{"formula": "(101)-oriented α-cristobalite SiO2 with a single-silanol surface concentration of 4.9 × 10¹⁴ cm⁻²", "case": "surface O atom (bonded to Si, and to Si of the adsorbate; 0.3 Å below the adsorbate-free surface's top heavy atom) beside the adsorbed product of the step O-SiH2Me* + O3 → O-SiHMe(OOOH)* (earlier: SiH3Me binds at O-H and loses H as H2), θ = 0.61 nm⁻²", "xc": "HSE06 ΔSCF on r2SCAN+rVV10 geometries", "remark": "its lab check passed, but had no case like this; the product may have lower forms", "core-level O 1s binding energy (from the vacuum level of the adsorbate-free surface, calibrated to one measured line) [eV]": 537.82, "core-level O 1s binding-energy shift (relative to the substrate's own line) [eV]": -0.13}
{"formula": "pristine (10-10)-oriented slab of wurtzite-phase ZnO", "case": "surface O atom (bonded to 3 Zn, and to Ge of the adsorbate; level with the adsorbate-free surface's top heavy atom) beside reacted GeH4 (split into GeH3 (on O) and H (on Zn)), θ = 0.75 nm⁻²", "xc": "HSE06 ΔSCF on r2SCAN+rVV10 geometries", "remark": "its lab check passed, but had no case like this; other products may be lower", "core-level O 1s binding energy (from the vacuum level of the adsorbate-free surface, calibrated to one measured line) [eV]": 536.29, "core-level O 1s binding-energy shift (relative to the substrate's own line) [eV]": 0.91}
{"formula": "clean α-Al2O3(0001) surface", "case": "surface O atom (bonded to 3 Al, and to Nb of the adsorbate; level with the adsorbate-free surface's top heavy atom; one of 3 alike) beside intact adsorbed NbCl5, θ = 0.73 nm⁻²", "xc": "PBEsol ΔSCF on r2SCAN+rVV10 geometries", "remark": "its lab check passed, but had no case like this; at best metastable, as a reacted form is lower", "core-level O 1s binding energy (from the vacuum level of the adsorbate-free surface, calibrated to one measured line) [eV]": 536.35, "core-level O 1s binding-energy shift (relative to the substrate's own line) [eV]": 0.89}
{"formula": "HfO2(-111) (monoclinic, hydroxylated, 2.3 terminal OH nm⁻² + 2.3 bridging OH nm⁻²)", "case": "surface O atom (bonded to 2 Hf, and to Ga of the adsorbate; 0.7 Å below the adsorbate-free surface's top heavy atom) beside the adsorbed product of the step O-GaEt2* + H2O → O-GaEt(OH)* + C2H6 (earlier: GaEt3 binds at O-H and loses Et as C2H6), θ = 0.76 nm⁻²", "xc": "r2SCAN ΔSCF on r2SCAN+rVV10 geometries", "remark": "its lab check passed, but had no case like this; the product may have lower forms", "core-level O 1s binding energy (from the vacuum level of the adsorbate-free surface, calibrated to one measured line) [eV]": 535.14, "core-level O 1s binding-energy shift (relative to the substrate's own line) [eV]": -0.07, "initial-state part of the O 1s shift (relative to the substrate's own line) [eV]": -0.38, "final-state (screening) part of the O 1s shift (relative to the substrate's own line) [eV]": 0.31}
{"formula": "hydroxylated h-La2O3(0001) with 10.0 OH nm⁻²", "case": "surface O atom (bonded to 3 La, and to Zr of the adsorbate; 0.1 Å below the adsorbate-free surface's top heavy atom) beside the adsorbed product of the step O-H* + O-Zr(C5H5)(NMe2)2* → (O)2Zr(C5H5)(NMe2)* + HNMe2 (earlier: ZrCp(NMe2)3 binds at O-H and loses NMe2 as HNMe2), θ = 0.83 nm⁻²", "xc": "r2SCAN ΔSCF on r2SCAN+rVV10 geometries", "remark": "its lab check passed, but had no case like this; one of several forms of this termination; the surface is metastable, as it has a lower form; the product may have lower forms; a little less sure, as it converged slowly", "core-level O 1s binding energy (from the vacuum level of the adsorbate-free surface, calibrated to one measured line) [eV]": 532.65}
{"formula": "hydroxylated (-111) face of monoclinic-phase ZrO2 bearing 4.5 bridging OH groups per square nanometer", "case": "surface O atom (bonded to H and 3 Zr; donating an H bond to Cl; 0.7 Å below the adsorbate-free surface's top heavy atom) beside intact adsorbed TaCl5, θ = 0.75 nm⁻²", "xc": "r2SCAN ΔSCF on r2SCAN+rVV10 geometries", "remark": "its lab check passed, but had no case like this; a bond of the surface opens", "core-level O 1s binding energy (from the vacuum level of the adsorbate-free surface, calibrated to one measured line) [eV]": 536.63, "core-level O 1s binding-energy shift (relative to the substrate's own line) [eV]": 1.97, "initial-state part of the O 1s shift (relative to the substrate's own line) [eV]": 1.11, "final-state (screening) part of the O 1s shift (relative to the substrate's own line) [eV]": 0.86}
{"formula": "amorphous Si3N4 with 4.3 F and 4.3 NH per nm²", "case": "O atom (in O2; bonded to O, and to N of the surface) of reacted O2 (split into O (on N) and O (on Si)), coverage 0.86 per nm²", "xc": "HSE06 ΔSCF on r2SCAN+rVV10 geometries", "remark": "its lab check passed, but had no case like this; one small patch, and a learned potential made the glass; the surface is metastable, as it has a lower form; other products may be lower; less sure, as electrons probably drifted into a level that the hole pulls down", "core-level O 1s binding energy (from the vacuum level of the adsorbate-free surface, calibrated to one measured line) [eV]": 539.03}
{"formula": "amorphous InGaZnO4 surface at a coverage of 6.9 OH per nm²", "case": "O atom (in C2H7O3Sn; bonded to C and Sn, and to In of the surface) of the adsorbed product of the step O-Sn(OMe)3* + H2O → O-Sn(OH)(OMe)2* + MeOH (earlier: Sn(OMe)4 monomer binds at O-H and loses OMe as MeOH), θ = 0.86 nm⁻²", "xc": "r2SCAN ΔSCF on r2SCAN+rVV10 geometries", "remark": "its lab check passed, but had no case like this; one small patch, and a learned potential made the glass; the surface is metastable, as it has a lower form; the product may have lower forms", "core-level O 1s binding energy (from the vacuum level of the adsorbate-free surface, calibrated to one measured line) [eV]": 536.57, "core-level O 1s binding-energy shift (relative to the substrate's own line) [eV]": 2.02, "initial-state part of the O 1s shift (relative to the substrate's own line) [eV]": 1.10, "final-state (screening) part of the O 1s shift (relative to the substrate's own line) [eV]": 0.92}